Simulation summary

Within DFT-LDA, the point defect Nb_{Ti} (site 3 of 3) in trigonal C2SiTi [P3m1] (substitution level 1/9) (remark: doubtful: the moment doesn't fit the electron count, so bands are partly filled on this k-mesh) is found to have a total spin moment per cell of 0.533 μB and a highest spin magnetic moment among all atomic sites of 0.069 μB.

The point defect Si_{N} (site 1 of 3) in trigonal Al2NP [P3m1] (substitution level 1/9) was studied in PW91 (remark: doubtful), where its total spin moment per cell equals 0.262 μB and its highest spin magnetic moment among all atomic sites equals 0.055 μB.

Within DFT (PBEsol), the neutral point defect v_{F} in cubic rubidium calcium fluoride (cell size N_atoms = 40) is found to have a total spin moment per cell of 1 μB and a highest spin magnetic moment among all atomic sites of 0.026 μB.

The point defect N_{O} (site 3 of 4) in monoclinic ordered Sn0.5Si0.5O2 [Pc] (with 12.5% nitrogen) was studied in PW91, where its total spin moment per cell equals 1 μB and its highest spin magnetic moment among all atomic sites equals 0.311 μB.

Within BLYP, the neutral point defect C_{Al} (4-fold site) in rhombohedral aluminium carbide ((0001)-oriented, in-plane biaxial strain of -1.5%, supercell size 28 atoms) (remark: doubtful: the moment doesn't fit the electron count, so bands are partly filled on this k-mesh) is found to have a total spin moment per cell of 0.872 μB and a highest spin magnetic moment among all atomic sites of 0.139 μB.

The point defect Ta_{Ti} (site 2 of 2) in monoclinic HfO8Ti2V [Pm] (substitution level 1/4) was studied in BLYP (remark: doubtful: the moment doesn't fit the electron count, so bands are partly filled on this k-mesh), where its total spin moment per cell equals 2.778 μB and its highest spin magnetic moment among all atomic sites equals 1.150 μB.

Within DFT (PBE), Ti substituting for W in WMn2Sn [Fm-3m] (25% Ti) is found to have a total spin moment per cell of 1.606 μB and a highest spin magnetic moment among all atomic sites of 0.272 μB.

A neutral As vacancy in BaAgAs [P63/mmc] (24-atom cell) was studied in HSEsol (remark: doubtful), where its total spin moment per cell equals 0.500 μB and its highest spin magnetic moment among all atomic sites equals 0.032 μB.

Within r2SCAN meta-GGA, the point defect Al_{Sn} in rhombohedral ordered Sn0.1Si0.9 [R3m] (substitution level 1/4) (remark: doubtful: the moment doesn't fit the electron count, so bands are partly filled on this k-mesh) is found to have a total spin moment per cell of 0.556 μB and a highest spin magnetic moment among all atomic sites of 0.042 μB.

Within HSE06 hybrid DFT, the point defect Cl_{Se} (next to 1 Pt and 2 Zr) in a sheet of PtS2Se2Zr (with 8.33% chlorine) (remark: doubtful) is found to have a total spin moment per cell of 1 μB.

Within DFT (PBEsol), the point defect Ge_{Al} in tetragonal AlCaLaO4 [I4mm] (substitution level 1/5) (remark: doubtful) is found to have a total spin moment per cell of 0.108 μB and a highest spin magnetic moment among all atomic sites of 0.012 μB.

Within DFT-LDA, the point defect Te_{P} (site 1 of 2) in trigonal Al3AsP2 [P3m1] (substitution level 1/18) (remark: doubtful) is found to have a total spin moment per cell of 0.000 μB and a highest spin magnetic moment among all atomic sites of 0.000 μB.

The neutral point defect Cu_{In} in trigonal ordered CuIn0.5Al0.5O2 [P-3m1] (cell size N_atoms = 32) was studied in DFT (PBE) (remark: doubtful), where its total spin moment per cell equals 0.125 μB and its highest spin magnetic moment among all atomic sites equals 0.064 μB.

The neutral point defect v_{Li} (site 3 of 5) in monoclinic Cl2Li5P [P2/m] (cell size N_atoms = 32) was studied in DFT-LDA (remark: doubtful), where its total spin moment per cell equals 0.015 μB and its highest spin magnetic moment among all atomic sites equals 0.002 μB.

The point defect Ge_{In} in trigonal AlGaInP3 [P3m1] (substitution level 1/4) was studied in DFT (PBE) (remark: doubtful), where its total spin moment per cell equals 0.362 μB and its highest spin magnetic moment among all atomic sites equals 0.044 μB.

Within DFT (PBEsol), a neutral As vacancy in GaAlPAs [R3m] (28-atom cell) is found to have a total spin moment per cell of 1 μB and a highest spin magnetic moment among all atomic sites of 0.132 μB.

A neutral Mg vacancy (next to 4 Te) in Mg3SeTe2 [I-4m2] (30-atom cell) was studied in LAK, where its total spin moment per cell equals 2 μB and its highest spin magnetic moment among all atomic sites equals 0.241 μB.

Within DFT (PBE), the point defect Ce_{In} (site 3 of 3) in rhombohedral ordered In1.5Ga0.5O3 [R3] (with 8.33% cerium) (remark: doubtful) is found to have a total spin moment per cell of 0.001 μB and a highest spin magnetic moment among all atomic sites of 0.001 μB.

A neutral N vacancy (site 2 of 4) in alpha-Si3N4 [P31c] (28-atom cell) was studied in DFT (PBE), where its total spin moment per cell equals 1 μB and its highest spin magnetic moment among all atomic sites equals 0.104 μB.

The neutral point defect Y_{i} in hexagonal Cl6LuY [P-6] (cell size N_atoms = 24) was studied in r2SCAN meta-GGA (remark: doubtful: the moment doesn't fit the electron count, so bands are partly filled on this k-mesh), where its total spin moment per cell equals 1.137 μB and its highest spin magnetic moment among all atomic sites equals 0.605 μB.

A neutral Sn vacancy (next to 6 S) in Sn2Pt2S7Se [P3m1] (36-atom cell) was studied in DFT (PBEsol) (remark: doubtful: the moment doesn't fit the electron count, so bands are partly filled on this k-mesh), where its total spin moment per cell equals 0.979 μB and its highest spin magnetic moment among all atomic sites equals 0.142 μB.

The point defect N_{O} in trigonal ZrO2 (zirconium dioxide) [P-3m1] (with 8.33% nitrogen) was studied in PBE+D3(BJ), where its total spin moment per cell equals 1 μB and its highest spin magnetic moment among all atomic sites equals 0.494 μB.

Within DFT (PBE), the point defect Si_{Ga} in a sheet of GaS (gallium(II) sulfide) (substitution level 1/18) (remark: doubtful) is found to have a total spin moment per cell of 0.002 μB and a highest spin magnetic moment among all atomic sites of 0.000 μB.

The point defect Al_{Si} (site 1 of 4) in monoclinic GeN4Si2 [Pm] (substitution level 1/12) was studied in r2SCAN meta-GGA (remark: doubtful: the moment doesn't fit the electron count, so bands are partly filled on this k-mesh), where its total spin moment per cell equals 0.778 μB and its highest spin magnetic moment among all atomic sites equals 0.106 μB.